DFT results

HSE06 on r2SCAN geometries run on amorphous Ga₂O₃, H atom (of a hydroxyl; nearest O at 0.974 and 2.20 Å; its O has Ga at 2.01 Å (which has 5 O), Ga at 2.07 Å (5 O)) at interstitial H (charge +1; as a hydroxyl; nearest metals Ga at 2.5 Å, Ga at 2.6 Å, Ga at 2.6 Å, Ga at 3.2 Å and Ga at 3.3 Å) (remark: such values missed their lab check, which had only other elements; a learned potential made the glass) finished: ²H quadrupolar coupling constant (C_Q) = 0.276 MHz, asymmetry parameter of the nuclear quadrupole interaction = 0.03
scalar-relativistic r2SCAN run on isolated Mg⁰–Br⁰ atom pair, lowest electronic state found, relative to the separate atoms (remark: not checked against measurements) finished: interaction energy at a separation of 0.5 Å = 868.0 eV, interaction energy at a separation of 0.7 Å = 295.8 eV, interaction energy at a separation of 0.8 Å = 178.8 eV, interaction energy at a separation of 0.9 Å = 113.8 eV, interaction energy at a separation of 1 Å = 75.69 eV, interaction energy at a separation of 1.1 Å = 51.85 eV
RPBE ΔSCF on r2SCAN+rVV10 geometries run on bare, unpassivated (110) NiAl, surface Al atom (bonded to 6 Ni and 4 Al, and to I of the adsorbate; 0.1 Å below the adsorbate-free surface's top heavy atom; one of 4 alike) beside reacted SiI4 (split into Si (on Al and Ni) and 4 × I (on Al and Ni)), coverage 1.08 per nm² (remark: its lab check passed, but had no case like this; other products may be lower) finished: Al 2p3/2 BE shift from the substrate signal = 0.26 eV
rev-vdW-DF2 run on decomposition of a surface-bound C6 chain to 2 CCC adsorbates on aluminum-terminated Al₃Ta(110), chain-C6: a chain of bare carbon atoms (remark: not checked against measurements) finished: ΔrE for separately adsorbed species = -2.29 eV
HSE06 on r2SCAN geometries run on underdense amorphous InGaZnO₄ of density 5.53 g/cm³, O atom (bonded to 2 In and 1 Zn; 3.93 Å from the defect) at an O vacancy holding one H (charge +1; as H on metal; the missing O was bonded to 1 In, 1 Ga and 1 Zn; nearest metals Zn at 1.9 Å, In at 2.1 Å, Ga at 2.7 Å, Zn at 3.4 Å and Zn at 3.4 Å) (remark: such values missed their lab check; a learned potential made the glass; includes a lasting rearrangement of the glass; the sign means little, as η is near 1) finished: nuclear quadrupole coupling constant C_Q of ¹⁷O = -4.19 MHz
PBEsol run on non-polar orthorhombic (Pbcn) HfO2 with B on 12.5% of the cation sites and compensating vacancies on 3.12% of the O sites, stress-free, one quasi-random Hf28B4O62 cell (remark: not checked against measurements) finished: theoretical band gap (counting any defect levels) = 4.29 eV
RPBE//rev-vdW-DF2 run on splitting of chemisorbed W(CH₃)₆ into adsorbed W(CH₂)(CH₃)₅ and a hydrogen adatom on Si-terminated WSi₂(112) with the tetragonal structure (remark: only an estimate, as no saddle converged) finished: transition-state energy referenced to the vapour-phase reactant = 1.49 eV
harmonic transition-state theory on r2SCAN+rVV10//rev-vdW-DF2 run on reaction Ru(Me-amd)2(CO)2* + O* → Ru(Me-amd)(CO)2* + CH3NC(CH3)(O)NCH3* on Ru(10-15), Me-amd: N,N'-dimethylacetamidinate (remark: the same calculation in rev-vdW-DF2 missed its lab check on barriers; a much lower path may exist; only an estimate, as no saddle converged; further bonds break past the saddle) finished: log10 of the forward rate constant in s⁻¹ at 200 °C, per site at unit coverages = -14.7, log10 of the forward rate constant in s⁻¹ at 300 °C, per site at unit coverages = -9.6, log10 of the forward rate constant in s⁻¹ at 400 °C, per site at unit coverages = -6.0, log10 of the backward rate constant in site⁻¹ s⁻¹ at 300 °C and unit coverages = -13.0
PBE0-D3(BJ)//ωB97X-D3(BJ) run on gas-phase ion-pair formation e⁻ + ZnMe(CH2Ph) → ZnMe⁻ + CH2Ph⁺ + e⁻ (remark: not checked against measurements) finished: 0 K thermochemical limit for the reaction = 9.02 eV
ωB97M-V/SMD//B3LYP-D4 with no outer waters run on the aqueous conversion of [Ta(C2H4NO2)(OH)4] (distorted octahedral, singlet, ligand bound by 1 O on N and 1 carbonyl O, protonated at amide N) to [Ta(C2H4NO2)(OH)4(H2O)] (pentagonal bipyramidal, singlet, ligand bound by 1 O on N and 1 carbonyl O, protonated at amide N), balanced by liquid water; ligand, in any protonation state: acetohydroxamate (remark: not checked against measurements) finished: standard ΔG at 25 °C = 22.4 kJ mol⁻¹
ωB97X-D3(BJ) run on gaseous GeMe3(tBu)⁺, doublet, cation of: (tert-butyl)trimethylgermane finished: minimum Ge–C distance between central atom and ligand = 1.926 Å, center-to-ligand d_max(Ge–C) = 2.351 Å, smallest C–Ge–C bond angle = 102 degrees, widest C–Ge–C angle = 116 degrees
transition-state theory on CCSD(T)//PBE0-D3(BJ) run on the gas-phase reaction TiCp(OMe)3 + NH3 → TiCp(NH2)(OMe)2 + MeOH (remark: not checked against measurements; the barrier from the reactants' complex may be much higher) finished: log10(k_obs/s⁻¹) under pseudo-first-order conditions, 100 Pa co-reactant, 200 °C = -6.0, log10(k_obs/s⁻¹) under pseudo-first-order conditions, 100 Pa co-reactant, 300 °C = -4.6, log10(k_obs/s⁻¹) under pseudo-first-order conditions, 100 Pa co-reactant, 400 °C = -3.6
transition-state theory on optB88-vdW//r2SCAN+rVV10 (no better than guessing on published processes) run on bare (100) face of TiN vs. amorphous SiO₂ with 4.1 OH per nm², initial uptake of RuO4 after the inhibitor ethanol (100 Pa; a layer with a one-molecule gap in each cell wherever it stays), precursor at 10 Pa (remark: r2SCAN+rVV10 missed its lab check on sticking probabilities; first steps on ideal surfaces, not a film's selectivity; one patch of a glass that a learned potential made; the limits are for a further step that takes 1 s or no time; the slab has a lower form; this approach missed its lab check on selectivity; uptake on TiN(100) is rough) finished: lower-bound log₁₀ uptake-rate ratio, TiN(100)/SiO₂, at 150 °C = 10.1, lower-bound log₁₀ uptake-rate ratio, TiN(100)/SiO₂, at 250 °C = 9.0, lower-bound log₁₀ uptake-rate ratio, TiN(100)/SiO₂, at 350 °C = 8.2, upper-bound log10 uptake-rate ratio TiN(100)/SiO₂ at 150 °C = 22.2, upper-bound log10 uptake-rate ratio TiN(100)/SiO₂ at 250 °C = 21.1, upper-bound log10 uptake-rate ratio TiN(100)/SiO₂ at 350 °C = 20.3
RPBE//r2SCAN+rVV10 run on ScF3(100) at its fivefold site, reaction Sc* + 3 F* + 3 HBr(g) → Sc vacancy + ScBr3(g) + 3 HF(g) at a top Sc atom (originally bonded to 5 F), 1.62 nm² cell (remark: r2SCAN+rVV10 missed its lab check on which materials etch; the vacancy's form may be peculiar to r2SCAN+rVV10) finished: overall reaction energy per removed atom = 5.08 eV
ωB97M-V//ωB97X-D3(BJ) run on gas-phase dissociative ionization e⁻ + ZrCp2Me → ZrCpMe⁺ + Cp + 2 e⁻ (remark: not checked against measurements) finished: 0 K thermochemical limit for the reaction = 10.49 eV
RPBE//r2SCAN+rVV10 run on α-cristobalite SiO₂(101) with 4.9 single Si-OH groups per nm², reaction O-Mo(NtBu)2(NMe2)* + H2O → O-Mo(NtBu)(NHtBu)(NMe2)(OH)* (addition across a double bond; following O-H* + Mo(NtBu)2(NMe2)2 → O-Mo(NtBu)2(NMe2)* + HNMe2; the grafted Mo is bonded to one O of the surface), 1.63 nm² cell (remark: not checked against measurements) finished: activation energy from the adsorbed state = 1.44 eV, ETS − E(separated reactants) = 1.57 eV, Ea,rev = 0.46 eV, overall barrier height, largest energy difference between any state and a later, higher one = 1.57 eV